Computed values

PBEsol predicts that CsAg2In2As3 [P-4m2, no. 115] (+1.5% equibiaxial strain in (001), other strain components zero) has a mean nearest-neighbour distance of 2.801 Å, a shortest center-to-vertex distance in the In coordination polyhedron of 2.748 Å and a largest In–ligand distance in the first coordination shell of 3.183 Å.